According to DFT (PBE), Ti₃AlGe₂ (P6₃/mmc) has a formation energy of -0.3 eV per atom.
In experiments on HfC (Fm-3m) at ambient pressure, the density is 12.7 g/cm³ (ceramic, 298 K). In experiments on HfC (NaCl type, Fm-3m) at ambient pressure, a = 4.643 Å. At the DFT (PBEsol) level, B1 HfC (at p = 15 GPa) shows a cell length a of 4.525 Å, a ρ_calc of 13.66 g/cm3, a mean nearest-neighbor separation of 2.262 Å, a shortest bond length from C to its first coordination sphere of 2.262 Å, a maximum first-shell bond length around carbon of 2.262 Å and a ΔV/V of -5.154 %.